Calculated properties

AlHfBO₅ [C2/c] was studied in DFT-r2SCAN, where its ΔEf equals -3.18 eV/atom.
GeN [Pnnm] was studied in DFT-r2SCAN, where its ΔEf equals -0.04 eV/atom.
Within DFT-r2SCAN, Cu₂NiAlSe₄ [I-4] is found to have a ΔEf of -0.49 eV/atom.
Mg₃O₂(SeO₃) [P-1] was studied in r2SCAN+rVV10, where its V/N equals 12.8 Å3/atom.